DFT results

DFT-r2SCAN predicts that rhombohedral Sc$_4$SeO$_2$ [R-3m, no. 166] has a density of states within about 0.2 eV of the Fermi level of 0.462 states/eV per atom.
DFT-r2SCAN gives trigonal Co$_3$Ni$_5$Al$_4$ [P3m1, no. 156] a density of 7.024 g/cm³, a mean distance to the nearest neighbour of 2.426 Å, a lattice constant a of 4.007 Å, a lattice constant c of 9.831 Å and a mean distance from the Al site to its 11 nearest neighbours of 2.545 Å.
DFT-PBEsol predicts that rhombohedral LuAlB$_2$O$_6$ [R-3, no. 148] has an extinction coefficient at 193 nm of 0.186.
r2SCAN+SOC predicts that hexagonal tungsten monocarbide [P-6m2, no. 187] (uniaxial [1-100] strain of +2.4%, laterally clamped) has a density of states within about 0.2 eV of the Fermi level of 0.138 states/eV per atom, an energy relative to the unstrained cell of 13.22 meV/atom and a uniaxial stress, positive in tension of 16.51 GPa.
DFT-PBEsol gives trigonal W$_2$MoSiC$_4$ [P3m1, no. 156] a volume of 11.9 Å³ per atom.
TPSS predicts that tetragonal SnGe$_3$Pb$_6$ [I-4m2, no. 119] has an energy of formation of 0.32 eV per atom.
WC gives hexagonal SrAg$_4$Zn [P-6m2, no. 187] ((0001) plane strained biaxially by +1%) (remark: doubtful) a density of states within about 0.2 eV of the Fermi level of 0.447 states/eV per atom.
DFT (LDA) predicts that PbCd2SeTe2 [P3m1] (at 2 GPa) (remark: doubtful: the result may owe much to the strain of another method's geometry) has a mean electron mass of 0.17 electron masses.
DFT-PBEsol predicts that orthorhombic Fe$_5$PdNi$_6$ [Cmmm, no. 65] (-1.5% uniaxial strain parallel to [100]) has a density of states within about 0.4 eV of the Fermi level of 0.885 states/eV per atom, a spin polarisation near the Fermi level of -42.76 %, a largest spin moment on one atom of 2.725 μB, an energy relative to the unstrained cell of 1.216 meV/atom and a uniaxial stress, positive in tension of -2.047 GPa.
DFT-r2SCAN gives TaSi7C3Ge5 [R3m] a volume of 17.2 Å³ per atom.
CHGNet 0.3.0 (machine-learned potential) gives CeWO4 [C2/c] a lowest optical phonon at the zone centre (negative if imaginary) of 77.59 cm⁻¹.
evGW@r2SCAN gives Ca3V2O8 [C2/m] (-0.75% uniaxial strain along [010]) a theoretical smallest direct gap of 7.193 eV. In the lab, unstrained Ca3V2O8 (R3c) shows an optical gap of 3.5 eV (fundamental absorption boundary, optical absorption).